Simulation summary

Compound & Space group & System & Theory & Result \\
\hline
ZrTiMn2Co2 & P-4m2, tetragonal & superlattice, 2/2 stacking & PBEsol & density 7.919 g/cm³; mean distance to the nearest neighbour 2.508 Å; lattice constant a 4.771 Å; lattice constant c 6.760 Å; mean distance from Mn to its 6 nearest neighbours 2.386 Å; mean distance from Co to its 6 nearest neighbours 2.388 Å \\
Cu3Ni3C2 & R32, rhombohedral & superlattice, 1/1 stacking & PET-OMat-S (machine-learned potential) & shear modulus (Hill average) 58.46 GPa; Young's modulus (Hill average) 155.0 GPa; highest zone-centre vibration of the computed cell 665.4 cm⁻¹; Poisson's ratio (Hill average) 0.325; longitudinal speed of sound in a polycrystal 5.388 km/s; transverse speed of sound in a polycrystal 2.742 km/s \\